Computed values

At the RPBE level, a stepped Al(100) surface with a single Sb adatom at a close-packed step (remark: the same calculation in r2SCAN+rVV10 missed its lab check on barriers) shows a migration barrier on the upper terrace, by hopping of 0.611 eV, a step-edge diffusion barrier (hopping along the step's foot) of 0.365 eV, a step-edge crossing barrier for a downward hop, referenced to the adatom at the upper edge of 0.759 eV, an EES (hopping), descent saddle relative to terrace saddle of 0.142 eV, a step-down diffusion barrier via atomic exchange, relative to the upper-edge site of 1.026 eV and an ESB for descent by exchange (descent transition state relative to terrace transition state) of 0.408 eV.
According to GGA-PBEsol, a stepped Pt(100) surface with a single Zr adatom at a close-packed step (remark: the same calculation in r2SCAN+rVV10 missed its lab check on barriers; the adatom is metastable, as it's lower once it enters or rearranges the surface) has a migration barrier on the upper terrace, by hopping of 1.411 eV, a step-edge diffusion barrier (hopping along the step's foot) of 0.844 eV, a step-edge crossing barrier for a downward hop, referenced to the adatom at the upper edge of 1.770 eV, an EES (hopping), descent saddle relative to terrace saddle of 0.679 eV, a step-down diffusion barrier via atomic exchange, relative to the upper-edge site of 0.548 eV and an ESB for descent by exchange (descent transition state relative to terrace transition state) of -0.543 eV.
According to r2SCAN+rVV10, an isolated Sb adatom at the A-type step (square microfacet) of Hf(0001) (remark: this method missed its lab check on barriers; the program warned about an electronic state; the slab's magnetism may be an artefact) has a migration barrier on the upper terrace, by hopping of 0.063 eV, a step-edge diffusion barrier (hopping along the step's foot) of 0.285 eV, an EES (hopping), descent saddle relative to terrace saddle of 0.796 eV, a step-down diffusion barrier via atomic exchange, relative to the upper-edge site of 0.413 eV and an ESB for descent by exchange (descent transition state relative to terrace transition state) of 0.341 eV.
At the RPBE level, an isolated Mn adatom at the A-type step (square microfacet) of Mg(0001) (remark: the same calculation in r2SCAN+rVV10 missed its lab check on barriers; the adatom is metastable, as it's lower once it enters or rearranges the surface) shows a migration barrier on the upper terrace, by hopping of 0.012 eV, a step-edge diffusion barrier (hopping along the step's foot) of 0.326 eV, a step-edge crossing barrier for a downward hop, referenced to the adatom at the upper edge of 0.211 eV, an EES (hopping), descent saddle relative to terrace saddle of 0.118 eV, a step-down diffusion barrier via atomic exchange, relative to the upper-edge site of 0.009 eV and an ESB for descent by exchange (descent transition state relative to terrace transition state) of -0.084 eV.